Computed values

DFT-PBEsol predicts that zinc-blende GeC (space group F-43m) has a shear modulus (Hill average) of 150.0 GPa, a Young's modulus (Hill average) of 356.7 GPa, an energy of mixing from C and Ge in the Fd-3m structure of 375.3 meV/atom, a Poisson's ratio (Hill average) of 0.189, a longitudinal speed of sound in a polycrystal of 8.170 km/s and a transverse speed of sound in a polycrystal of 5.062 km/s.
HISS+SOC gives the Cd5S2SeTe2 (010) surface (space group Cm) (t_film = 8.7 Å) an electron affinity of 3.77 eV.
DFT-PBEsol gives a neutral native niobium interstitial in TaNbC2 (space group P31m) (36-site supercell) a density of states within about 0.4 eV of the Fermi level of 0.479 states/eV per atom.
HISS predicts that a (0001)-oriented slab of Au3Sb2 (thickness of about 8 Å, with substitution of the outermost Au by Pt) has a density of states within about 0.2 eV of the Fermi level of 0.498 states/eV per atom.
DFT-HSE06 gives a two-dimensional crystal of InGaSTe a calculated widest gap near the Fermi level of 2.320 eV and a calculated gap between filled and empty levels of 2.320 eV.
DFT-r2SCAN predicts that Cs3SnSb3 (space group Cm) has a volume of 45.5 Å³/atom.
DFT-r2SCAN gives a neutral titanium vacancy (5-fold site) in BaTi2AlO6 (space group Cm) (30-site supercell) a net spin moment of the cell of 1 μB and a largest spin moment on one atom of 0.378 μB.
DFT-PBEsol gives HgZnSe2 (space group Cm) a shear modulus (Hill average) of 20.18 GPa, a Young's modulus (Hill average) of 54.18 GPa, a Poisson's ratio (Hill average) of 0.343, a longitudinal speed of sound in a polycrystal of 3.485 km/s, a transverse speed of sound in a polycrystal of 1.705 km/s and an elastic Debye temperature of 194.1 K.
optPBE-vdW predicts that the RhCo2 (101) surface (space group P4/nmm) (t_film = 10.0 Å) (remark: doubtful: it includes the strain energy of another functional's geometry) has a surface energy of 2.37 J/m2.
DFT-r2SCAN predicts that a (010)-oriented slab of RuCuO4 (t_film ≈ 9 Å, surface ∥ parent {100}_tet) has a density of states within about 0.2 eV of the Fermi level of 0.530 states/eV per atom.
PET-OMat-S (machine-learned potential) predicts that phosphorus on the selenium site (site 1 of 2) in Ag2Ga2Se3Te (space group C2) (1/12 substitution) has a substitution energy of 0.97 eV.
DFT-HSE06 predicts that the (001) surface of Hf2CoAu (space group P21/m) (12.2 Å film) has a calculated band gap of 0.00 eV.